{"compound": "La4Mn3FeSi4", "space_group": "I-42m", "method": "DFT (PBE)", "density of states within about 0.4 eV of the Fermi energy [states/eV per atom]": 0.941, "degree of spin polarisation around E_F [%]": -41.56, "maximum site-projected spin moment [μB]": 1.838}